DFT results

amorphous InGaZnO4, Zn atom (bonded to 4 O; 3.24 Å from the defect) at an O vacancy holding two H (charge 0; as two H on metals; the missing O was bonded to 2 In, 1 Ga and 1 Zn; nearest metals Ga at 2.1 Å, In at 2.2 Å, Zn at 2.3 Å, In at 2.5 Å and Zn at 3.2 Å)
functional: DFT-r2SCAN
remark: not checked against measurements; a learned potential made the glass; with the core hole its sign may differ
Zn 1s binding energy shift in the initial-state approximation, relative to the Zn mean in the pristine film: -0.07 eV
initial-state Zn 1s core-level binding energy shift relative to the same atom in the defect-free structure: -0.13 eV

amorphous In-Ga-Zn oxide (In:Ga:Zn = 1:1:2), Zn atom (bonded to 4 O; to 5 O without the defect; 3.38 Å from the defect) at interstitial H (charge -1; as H on metal; nearest metals Zn at 1.7 Å, In at 1.9 Å, Ga at 2.9 Å, Zn at 3.4 Å and Zn at 3.5 Å)
functional: DFT-r2SCAN
remark: not checked against measurements; a learned potential made the glass; usually not the lowest form at this charge; without the cell's charged background, about 0.2 eV higher per unit of positive charge; with the core hole its sign may differ
Zn 1s binding energy shift in the initial-state approximation, relative to the Zn mean in the pristine film: 0.18 eV
initial-state Zn 1s core-level binding energy shift relative to the same atom in the defect-free structure: -0.03 eV

amorphous In-Ga-Zn oxide (In:Ga:Zn = 1:3:2), Zn atom (bonded to 4 O; 3.17 Å from the defect) at an O vacancy holding one H (charge -1; as H on metal; the missing O was bonded to 2 In, 1 Ga and 1 Zn; nearest metals In at 2.0 Å, In at 2.2 Å, Ga at 2.2 Å, Zn at 2.3 Å and Ga at 3.5 Å)
functional: DFT-r2SCAN
remark: not checked against measurements; a learned potential made the glass; metals trap two of the electrons, and in HSE06 such forms are almost never as stable as charge +1; without the cell's charged background, about 0.2 eV higher per unit of positive charge; with the core hole its sign may differ
Zn 1s binding energy shift in the initial-state approximation, relative to the Zn mean in the pristine film: -0.12 eV
initial-state Zn 1s core-level binding energy shift relative to the same atom in the defect-free structure: -0.07 eV

amorphous In-Zn-O with In:Zn = 1:3, Zn atom (bonded to 3 O; to 4 O without the defect; 1.76 Å from the defect) at an O vacancy (charge 0; the missing O was bonded to 1 In and 3 Zn; nearest metals Zn at 1.7 Å, Zn at 1.8 Å, In at 2.0 Å, Zn at 2.4 Å and In at 3.3 Å)
functional: DFT-r2SCAN
remark: not checked against measurements; a learned potential made the glass; with the core hole its sign may differ
Zn 1s binding energy shift in the initial-state approximation, relative to the Zn mean in the pristine film: 0.71 eV
initial-state Zn 1s core-level binding energy shift relative to the same atom in the defect-free structure: 0.78 eV

amorphous Ga-Zn-O with Ga:Zn = 5:1, Zn atom (bonded to 4 O; 2.64 Å from the defect) at interstitial H (charge +1; as a hydroxyl; nearest metals Ga at 2.5 Å, Ga at 2.5 Å, Zn at 2.6 Å, Zn at 2.9 Å and Ga at 3.1 Å)
functional: DFT-r2SCAN
remark: not checked against measurements; a learned potential made the glass; without the cell's charged background, about 0.2 eV higher per unit of positive charge; with the core hole its sign may differ
Zn 1s binding energy shift in the initial-state approximation, relative to the Zn mean in the pristine film: 0.19 eV
initial-state Zn 1s core-level binding energy shift relative to the same atom in the defect-free structure: 0.22 eV

amorphous InGaZnO_x (In/Ga/Zn molar ratio 5/1/6), Zn atom (bonded to 4 O; 3.43 Å from the defect) at an O vacancy holding one H (charge -1; as H on metal; the missing O was bonded to 1 In, 1 Ga and 1 Zn; nearest metals Ga at 1.6 Å, In at 2.2 Å, Zn at 2.9 Å, In at 3.3 Å and In at 3.5 Å)
functional: DFT-r2SCAN
remark: not checked against measurements; a learned potential made the glass; it may ionize in a larger cell; metals trap two of the electrons, and in HSE06 such forms are almost never as stable as charge +1; without the cell's charged background, about 0.2 eV higher per unit of positive charge; with the core hole its sign may differ
Zn 1s binding energy shift in the initial-state approximation, relative to the Zn mean in the pristine film: -0.15 eV
initial-state Zn 1s core-level binding energy shift relative to the same atom in the defect-free structure: -0.04 eV

amorphous In-Zn-O with In:Zn = 1:1, Zn atom (bonded to 4 O; 2.64 Å from the defect) at interstitial H (charge +1; as a hydroxyl; nearest metals Zn at 2.4 Å, In at 2.5 Å, Zn at 2.6 Å, In at 2.7 Å and Zn at 2.7 Å)
functional: DFT-r2SCAN
remark: not checked against measurements; a learned potential made the glass; includes a lasting rearrangement of the glass; without the cell's charged background, about 0.2 eV higher per unit of positive charge; with the core hole its sign may differ
Zn 1s binding energy shift in the initial-state approximation, relative to the Zn mean in the pristine film: -0.20 eV
initial-state Zn 1s core-level binding energy shift relative to the same atom in the defect-free structure: -0.14 eV

amorphous InGaZnO_x (In/Ga/Zn molar ratio 4/2/3), Zn atom (bonded to 4 O; 3.70 Å from the defect) at interstitial H (charge -1; as a hydroxyl; nearest metals Zn at 2.3 Å, Zn at 2.3 Å, Zn at 2.5 Å, In at 2.7 Å and In at 3.1 Å)
functional: DFT-r2SCAN
remark: not checked against measurements; a learned potential made the glass; it may ionize in a larger cell; metals trap two of the electrons, and in HSE06 such forms are almost never as stable as charge +1; without the cell's charged background, about 0.2 eV higher per unit of positive charge; with the core hole its sign may differ
Zn 1s binding energy shift in the initial-state approximation, relative to the Zn mean in the pristine film: 0.39 eV
initial-state Zn 1s core-level binding energy shift relative to the same atom in the defect-free structure: 0.08 eV

amorphous InGaZnO_x (In/Ga/Zn molar ratio 3/1/1), Zn atom (bonded to 4 O; 2.71 Å from the defect) at interstitial H (charge -1; as a hydroxyl; nearest metals Ga at 2.4 Å, Zn at 2.7 Å, Ga at 2.8 Å, Zn at 2.8 Å and Zn at 3.0 Å)
functional: DFT-r2SCAN
remark: not checked against measurements; a learned potential made the glass; it may ionize in a larger cell; metals trap two of the electrons, and in HSE06 such forms are almost never as stable as charge +1; includes a lasting rearrangement of the glass; without the cell's charged background, about 0.2 eV higher per unit of positive charge; with the core hole its sign may differ
Zn 1s binding energy shift in the initial-state approximation, relative to the Zn mean in the pristine film: 0.23 eV
initial-state Zn 1s core-level binding energy shift relative to the same atom in the defect-free structure: 0.38 eV

amorphous InGaZnO_x (In/Ga/Zn molar ratio 1/2/1), Zn atom (bonded to 4 O; 3.49 Å from the defect) at an O vacancy holding one H (charge -1; as H on metal; the missing O was bonded to 1 In, 1 Ga and 1 Zn; nearest metals In at 2.0 Å, Zn at 2.1 Å, Ga at 2.6 Å, Ga at 3.2 Å and Zn at 3.5 Å)
functional: DFT-r2SCAN
remark: not checked against measurements; a learned potential made the glass; metals trap two of the electrons, and in HSE06 such forms are almost never as stable as charge +1; includes a lasting rearrangement of the glass; without the cell's charged background, about 0.2 eV higher per unit of positive charge; with the core hole its sign may differ
Zn 1s binding energy shift in the initial-state approximation, relative to the Zn mean in the pristine film: 0.05 eV
initial-state Zn 1s core-level binding energy shift relative to the same atom in the defect-free structure: 0.05 eV

amorphous In-Ga-Zn oxide (In:Ga:Zn = 1:3:6), Zn atom (bonded to 4 O; to 5 O without the defect; 2.87 Å from the defect) at interstitial H (charge -1; as H on metal; nearest metals Zn at 1.7 Å, Zn at 1.7 Å, Zn at 2.9 Å, Ga at 3.0 Å and Zn at 3.3 Å)
functional: DFT-r2SCAN
remark: not checked against measurements; a learned potential made the glass; usually not the lowest form at this charge; includes a lasting rearrangement of the glass; without the cell's charged background, about 0.2 eV higher per unit of positive charge; with the core hole its sign may differ
Zn 1s binding energy shift in the initial-state approximation, relative to the Zn mean in the pristine film: 0.08 eV
initial-state Zn 1s core-level binding energy shift relative to the same atom in the defect-free structure: 0.14 eV

amorphous In-Ga-Zn oxide (In:Ga:Zn = 1:1:4), Zn atom (bonded to 4 O; 3.52 Å from the defect) at an O vacancy holding one H (charge +1; as H on metal; the missing O was bonded to 4 Zn; nearest metals Zn at 2.1 Å, Zn at 2.3 Å, Zn at 2.4 Å, Zn at 2.6 Å and Zn at 3.3 Å)
functional: DFT-r2SCAN
remark: not checked against measurements; a learned potential made the glass; includes a lasting rearrangement of the glass; without the cell's charged background, about 0.2 eV higher per unit of positive charge; with the core hole its sign may differ
Zn 1s binding energy shift in the initial-state approximation, relative to the Zn mean in the pristine film: 0.27 eV
initial-state Zn 1s core-level binding energy shift relative to the same atom in the defect-free structure: 0.47 eV

amorphous In-Zn-O with In:Zn = 1:5, Zn atom (bonded to 4 O; to 5 O without the defect; 3.64 Å from the defect) at an O vacancy (charge 0; the missing O was bonded to 3 In and 2 Zn; nearest metals In at 1.5 Å, Zn at 2.2 Å, Zn at 2.3 Å, In at 2.6 Å and In at 2.6 Å)
functional: DFT-r2SCAN
remark: not checked against measurements; a learned potential made the glass; with the core hole its sign may differ
Zn 1s binding energy shift in the initial-state approximation, relative to the Zn mean in the pristine film: 0.19 eV
initial-state Zn 1s core-level binding energy shift relative to the same atom in the defect-free structure: 0.05 eV